Calculated properties

Formula  Space group  Theory  Result
CaRhAuSi2  I-4m2  DFT (r2SCAN)  mean Bader basin volume (Ca) 13.1 Å³; mean Bader basin volume (Rh) 20.2 Å³; mean Bader basin volume (Au) 22.8 Å³; mean Bader basin volume (Si) 15.9 Å³
CsCmMo2O8  Pccm  DFT (r2SCAN)  mean Bader basin volume (Cs) 37.1 Å³; mean Bader basin volume (Cm) 16.4 Å³; mean Bader basin volume (Mo) 10.2 Å³; mean Bader basin volume (O) 15.9 Å³
Tl3Cd2SnF9  P-3m1  DFT (r2SCAN)  mean Bader basin volume (Tl) 30.0 Å³; mean Bader basin volume (Cd) 13.8 Å³; mean Bader basin volume (Sn) 18.6 Å³; mean Bader basin volume (F) 15.3 Å³
Zn2PI  I-42d  r2SCAN+rVV10  mean Bader basin volume (Zn) 16.4 Å³; mean Bader basin volume (P) 27.1 Å³; mean Bader basin volume (I) 41.0 Å³
PdGe14Si17  Pm  DFT (r2SCAN)  mean Bader basin volume (Pd) 24.3 Å³; mean Bader basin volume (Ge) 22.6 Å³; mean Bader basin volume (Si) 19.7 Å³
La2Pd5Cu2  P4/mmm  DFT (r2SCAN)  mean Bader basin volume (La) 19.7 Å³; mean Bader basin volume (Pd) 19.0 Å³; mean Bader basin volume (Cu) 14.8 Å³
ScAg2  I4/mmm  DFT (r2SCAN)  mean Bader basin volume (Sc) 11.4 Å³; mean Bader basin volume (Ag) 22.1 Å³
Cu4AuZn3  Pmma  DFT (r2SCAN)  mean Bader basin volume (Cu) 12.2 Å³; mean Bader basin volume (Au) 18.9 Å³; mean Bader basin volume (Zn) 12.2 Å³
GdThAs2  R-3m  r2SCAN+rVV10  mean Bader basin volume (Gd) 18.2 Å³; mean Bader basin volume (Th) 23.2 Å³; mean Bader basin volume (As) 31.3 Å³
Sc5Ni9Si7  P-6  DFT (r2SCAN)  mean Bader basin volume (Sc) 10.3 Å³; mean Bader basin volume (Ni) 13.9 Å³; mean Bader basin volume (Si) 15.6 Å³
Ca2Fe2Ni15  R-3m  DFT (r2SCAN)  mean Bader basin volume (Ca) 12.2 Å³; mean Bader basin volume (Fe) 11.2 Å³; mean Bader basin volume (Ni) 12.7 Å³
SrCoGe3  Cmmm  DFT (r2SCAN)  mean Bader basin volume (Sr) 17.7 Å³; mean Bader basin volume (Co) 15.1 Å³; mean Bader basin volume (Ge) 22.1 Å³
KTcF5  C2/c  DFT (r2SCAN)  mean Bader basin volume (K) 19.9 Å³; mean Bader basin volume (Tc) 10.6 Å³; mean Bader basin volume (F) 16.6 Å³
LiBa3TcO6  C2/c  DFT (r2SCAN)  mean Bader basin volume (Li) 3.7 Å³; mean Bader basin volume (Ba) 23.2 Å³; mean Bader basin volume (Tc) 9.6 Å³; mean Bader basin volume (O) 14.8 Å³
Cs2RbEuF6  P21/c  DFT (r2SCAN)  mean Bader basin volume (Cs) 37.9 Å³; mean Bader basin volume (Rb) 25.8 Å³; mean Bader basin volume (Eu) 15.2 Å³; mean Bader basin volume (F) 18.7 Å³
Zr2Ti3Ga4  P21/c  DFT (r2SCAN)  mean Bader basin volume (Zr) 16.3 Å³; mean Bader basin volume (Ti) 12.0 Å³; mean Bader basin volume (Ga) 22.5 Å³
ZrPd5Ga2  I4/mmm  DFT (r2SCAN)  mean Bader basin volume (Zr) 12.8 Å³; mean Bader basin volume (Pd) 17.0 Å³; mean Bader basin volume (Ga) 11.8 Å³
CaSeO4  P6422  DFT (r2SCAN)  mean Bader basin volume (Ca) 12.3 Å³; mean Bader basin volume (Se) 8.4 Å³; mean Bader basin volume (O) 16.8 Å³
BaCa2Pt9  R-3m  DFT (r2SCAN)  mean Bader basin volume (Ba) 21.7 Å³; mean Bader basin volume (Ca) 12.8 Å³; mean Bader basin volume (Pt) 20.0 Å³
MnF3  Pm-3m  r2SCAN+U  mean Bader basin volume (Mn) 7.4 Å³; mean Bader basin volume (F) 14.9 Å³
Cu6Zn3Sn3Se4S8  Cm  DFT (r2SCAN)  mean Bader basin volume (Cu) 14.3 Å³; mean Bader basin volume (Zn) 13.8 Å³; mean Bader basin volume (Sn) 19.6 Å³; mean Bader basin volume (Se) 28.5 Å³; mean Bader basin volume (S) 25.0 Å³
Ba6Rh2As  C2/m  r2SCAN+rVV10  mean Bader basin volume (Ba) 33.1 Å³; mean Bader basin volume (Rh) 44.9 Å³; mean Bader basin volume (As) 45.1 Å³
La2Rh6B  Fm-3m  DFT (r2SCAN)  mean Bader basin volume (La) 17.4 Å³; mean Bader basin volume (Rh) 17.3 Å³; mean Bader basin volume (B) 6.8 Å³
C8H8Cl2N4Pd  P-1  r2SCAN+rVV10  mean Bader basin volume (Pd) 18.6 Å³; mean Bader basin volume (C) 10.4 Å³; mean Bader basin volume (N) 12.3 Å³; mean Bader basin volume (H) 5.6 Å³; mean Bader basin volume (Cl) 30.7 Å³
La4ZnSe3  I4/mmm  r2SCAN+rVV10  mean Bader basin volume (La) 24.3 Å³; mean Bader basin volume (Zn) 33.2 Å³; mean Bader basin volume (Se) 32.8 Å³
C4H14Li2O12P4  C2/c  r2SCAN+rVV10  mean Bader basin volume (Li) 2.8 Å³; mean Bader basin volume (H) 4.2 Å³; mean Bader basin volume (C) 10.4 Å³; mean Bader basin volume (P) 3.5 Å³; mean Bader basin volume (O) 17.7 Å³
Eu2(CN2)F2  P-3m1  DFT (r2SCAN)  mean Bader basin volume (Eu) 19.2 Å³; mean Bader basin volume (C) 8.6 Å³; mean Bader basin volume (N) 19.6 Å³; mean Bader basin volume (F) 14.8 Å³
ZrCoPtIn  F-43m  DFT (r2SCAN)  mean Bader basin volume (Zr) 13.3 Å³; mean Bader basin volume (Co) 14.9 Å³; mean Bader basin volume (Pt) 23.3 Å³; mean Bader basin volume (In) 16.7 Å³
Sc3AgIn2  P4/mmm  DFT (r2SCAN)  mean Bader basin volume (Sc) 13.1 Å³; mean Bader basin volume (Ag) 27.1 Å³; mean Bader basin volume (In) 31.5 Å³
Mn9TiO20  C2/m  r2SCAN+U  mean Bader basin volume (Mn) 6.8 Å³; mean Bader basin volume (Ti) 6.8 Å³; mean Bader basin volume (O) 13.2 Å³
BaCrF4  I4/mcm  r2SCAN+U  mean Bader basin volume (Ba) 23.6 Å³; mean Bader basin volume (Cr) 13.4 Å³; mean Bader basin volume (F) 15.8 Å³
VNCl4  P-1  r2SCAN+U+rVV10  mean Bader basin volume (V) 8.1 Å³; mean Bader basin volume (N) 14.2 Å³; mean Bader basin volume (Cl) 27.8 Å³